{"formula": "Li4H3I", "sg": "Pm-3m", "xc": "PET-OMAD-S (machine-learned potential)", "formation enthalpy [eV per atom]": -0.3}
{"formula": "SrIr2", "sg": "Fd-3m", "case": "biaxial ε∥ = +3%, (001) plane", "xc": "r2SCAN+SOC", "average DOS within approximately ±0.2 eV of the Fermi level [states/eV per atom]": 0.984, "total energy per atom referenced to zero strain [meV atom⁻¹]": 20.37, "⟨σ∥⟩ (tension positive) [GPa]": 5.576}